Simulation summary

| formula | system | functional | remark | surface density of contacts between the film's O and the electrode's Ir [per nm²] | d_min(O_film–Ir_electrode) [Å] | ⟨d⟩ of O(film)–Ir(electrode) contacts [Å] | surface density of contacts between the film's Hf and the electrode's Ir [per nm²] | d_min(Hf_film–Ir_electrode) [Å] | ⟨d⟩ of Hf(film)–Ir(electrode) contacts [Å] |
|---|---|---|---|---|---|---|---|---|---|
| Pca2_1 Hf0.5Zr0.5O2(111) ferroelectric capacitor with Ir(111) electrodes under short-circuit boundary conditions | 6 cation planes thick, ordered alloy, fcc Ir strained to fit the film, abrupt single-domain model, polarization counted from cubic fluorite, with 1/2 O removed and 1/2 F added for each outermost cation at its top interface, polarized toward the top interface, at the interface that the polarization points away from | r²SCAN+rVV10 | not checked against measurements | 8.8 | 1.98 | 2.15 | 15.5 | 2.99 | 3.45 |